rev-vdW-DF2 run on solid Al(C9H15O2)3 (C9H15O2 has SMILES CCCCC(C(C)=O)=C(C)[O-]), molecular crystal, P-1 symmetry, primitive-cell Z = 2, hypothetical structure with the Co analogue as template finished: volumetric mass density = 1.228 g/cm^3
DFT (PBEsol) run on cubic RuAl in Pm-3m, cubic, randomly distributed Ta_Al substitutional defects, 6.1 defects per 100 lattice sites, i.e. 12% of the Al sublattice finished: mass per unit volume = 9.05 g/cm^3, volume dilatation referred to a perfect lattice of as many sites (uncertain by no less than 0.5 percentage points) = 2.2 %
rev-vdW-DF2 run on solid Y(C13H28N3)3 (C13H28N3 has SMILES CC(C)N=C([N-]C(C)C)N(C(C)C)C(C)C), molecular crystal, P21/c symmetry, primitive-cell Z = 4, hypothetical structure with the Ce analogue as template finished: volumetric mass density = 1.135 g/cm^3, lattice parameter along the unique axis = 19.643 angstrom
r2SCAN+rVV10 run on Al/P co-doped tetragonal Hf0.5Zr0.5O2 (P42/nmc) with 3.12% Al and 3.12% P on the cation sites, relaxed lattice parameters and positions (zero stress), one Hf15Zr15AlPO64 SQS, no configurational averaging (remark: the tetragonal cell is distorted, and is tetragonal only on average) finished: mass per unit volume = 8.022 g/cm^3